DFT results

GGA-PBE run on HfSTe, freestanding sheet finished: lowest zone-center optical phonon frequency (negative if imaginary) = 76.87 1/cm
SevenNet-0 (machine-learned potential) run on trigonal WSiC2 (space group P3m1) finished: lowest zone-center optical phonon frequency (negative if imaginary) = 41.05 1/cm
PET-MAD-S 1.6 (machine-learned potential) run on rhombohedral ordered Ga0.5Al0.5As0.5Sb0.5 (space group R3m), +2% biaxial strain parallel to (10-10), zero out-of-plane strain finished: lowest zone-center optical phonon frequency (negative if imaginary) = 63.07 1/cm
r²SCAN run on hexagonal ordered Mg0.5Zn0.5 (space group P-6m2), +1.5% biaxial strain parallel to (0001) finished: lowest zone-center optical phonon frequency (negative if imaginary) = 140.3 1/cm